Q: What does r²SCAN+D3(BJ) give for CaSrSn2O6 (Fm-3m, no. 225)?
A: The effective mass of electrons is 0.24 mₑ.

Task: estimate the GLLB-SC result for PbSnO3 (P4mm) (on the lattice of PbTiO3).
Answer: effective mass of electrons 0.36 mₑ

Q: What does DFT-LDA give for GeSi3O8 (Pmmm, no. 47) (pressure: 5 GPa)?
A: The effective mass of electrons is 0.53 mₑ.

Task: estimate the GGA-PBE result for HgBe3S4 (Pm, no. 6) (pressure: 4.5 GPa) (remark: doubtful).
Answer: effective mass of electrons 0.40 mₑ

Q: What does GGA-PBE give for Cs2MnSnTe4 (Fddd, no. 70) (uniaxial [010] strain of +1.2%)?
A: The effective mass of electrons is 0.35 mₑ.

Task: estimate the GGA-PBEsol result for Cu2GaScO4 (P-3m1, no. 164).
Answer: effective mass of electrons 0.47 mₑ

Task: estimate the GGA-PBEsol result for M'-YTaO4 (P2/c, no. 13).
Answer: effective mass of electrons 1.68 mₑ

Q: What does r²SCAN give for BaCaZr2O6 (P4/mmm, no. 123)?
A: The effective mass of electrons is 0.52 mₑ.

Task: estimate the GGA-PBEsol result for ScTaO4 (Pc, no. 7).
Answer: effective mass of electrons 1.22 mₑ

Task: estimate the GGA-PBEsol result for SrSnTi2O6 (P4mm, no. 99) (remark: doubtful).
Answer: effective mass of electrons 0.70 mₑ

Q: What does revPBE give for hexagonal BN (uniaxial [1-100] strain of -2.4%)?
A: The effective mass of electrons is 0.54 mₑ.

Task: estimate the GGA-PBEsol result for Li2CaGeO4 (I-42m, no. 121) ((001) biaxial strain, ε∥ = -1.5%, ε⊥ = 0).
Answer: effective mass of electrons 0.48 mₑ

Task: estimate the PBE+D3(BJ) result for BiSbO4 (P21/c, no. 14) (-3% (001) biaxial strain).
Answer: effective mass of electrons 0.44 mₑ

Q: What does LAK give for BeCdSi2P4 (I-4) (at 4 GPa) (remark: doubtful)?
A: The effective mass of electrons is 0.95 mₑ.

Task: estimate the mBJ result for CsH2SbO4 (P21, no. 4) ((001) biaxial strain, ε∥ = -2.25%, ε⊥ = 0).
Answer: effective mass of electrons 0.98 mₑ

Task: estimate the r²SCAN result for Sc3AlIn2N6 (P31m, no. 157) (constrained to the Ga3AlIn2N6 lattice).
Answer: effective mass of electrons 0.30 mₑ

Task: estimate the r²SCAN result for K2S2O4ClF (Pm, no. 6) (uniaxial [100] strain of -1%) (remark: doubtful).
Answer: effective mass of electrons 0.46 mₑ

Task: estimate the PBE+D3 result for thortveitite-type In2Ge2O7 (C2/m, no. 12) (+3.6% (010) biaxial strain).
Answer: effective mass of electrons 0.20 mₑ

Q: What does GGA-PBE give for SnSi7C8 (Pm) (+0.75% biaxial strain in the (001) plane)?
A: The effective mass of electrons is 0.36 mₑ.

Task: estimate the WC result for Cd7SeSTe5 (Cm, no. 8).
Answer: effective mass of electrons 0.06 mₑ

Q: What does optB88-vdW give for GeSi4C5 (P3m1, no. 156)?
A: The effective mass of electrons is 0.39 mₑ.

Q: What does GLLB-SC give for a nanosheet of BiSbTe3?
A: The effective mass of electrons is 0.11 mₑ.

Task: estimate the PBE+D3(BJ) result for Zn2InAl3O8 (Cm, no. 8) (-3% (100) biaxial strain).
Answer: effective mass of electrons 0.30 mₑ

Task: estimate the GGA-PBEsol result for Zn2GeSiN4 (Pc, no. 7).
Answer: effective mass of electrons 0.26 mₑ

Task: estimate the GGA-PBE result for Sr3Ti2PbO9 (P4/mmm, no. 123).
Answer: effective mass of electrons 0.30 mₑ

Task: estimate the GGA-PBEsol result for ScAl3N4 (C2/m, no. 12) (constrained to the GaAl3N4 lattice).
Answer: effective mass of electrons 0.66 mₑ

Q: What does WC give for Hf3ZrO8 (Pmm2, no. 25) (+1.5% (100) biaxial strain)?
A: The effective mass of electrons is 1.22 mₑ.

Task: estimate the GGA-PBEsol result for NaTlSb2S4 (C2/m, no. 12) (remark: doubtful: the gap is so narrow that the bands may be inverted).
Answer: effective mass of electrons 0.20 mₑ

Task: estimate the PW91 result for MoSeTe (P63mc, no. 186).
Answer: effective mass of electrons 0.50 mₑ

Task: estimate the PW91 result for Ga3AlIn2N6 (P31m, no. 157) (uniaxial [1-100] strain of -3%).
Answer: effective mass of electrons 0.15 mₑ

Task: estimate the GGA-PBEsol result for KBiTi2O6 (P4/mmm, no. 123) (constrained to the KBiHf2O6 lattice) (remark: doubtful).
Answer: effective mass of electrons 0.78 mₑ

Task: estimate the r²SCAN result for Ce3ZrO8 (P4/mmm, no. 123) (remark: doubtful).
Answer: effective mass of electrons 3.31 mₑ